DFT results

compound; space group; functional; result
LaMoO4; C2/c; r2SCAN+U; "rms displacement along one axis at 298 K (La) 0.072 Å; rms displacement along one axis at 298 K (Mo) 0.066 Å; rms displacement along one axis at 298 K (O) 0.089 Å"
CuInY; P-62m; r²SCAN; "rms displacement along one axis at 298 K (Y) 0.086 Å; rms displacement along one axis at 298 K (Cu) 0.098 Å; rms displacement along one axis at 298 K (In) 0.088 Å"
Mg6Ni16Si7; Fm-3m; r²SCAN; "rms displacement along one axis at 298 K (Mg) 0.082 Å; rms displacement along one axis at 298 K (Ni) 0.069 Å; rms displacement along one axis at 298 K (Si) 0.068 Å"
K2Ca3Si3O10; C2/c; r²SCAN; "rms displacement along one axis at 298 K (K) 0.104 Å; rms displacement along one axis at 298 K (Ca) 0.088 Å; rms displacement along one axis at 298 K (Si) 0.069 Å; rms displacement along one axis at 298 K (O) 0.100 Å"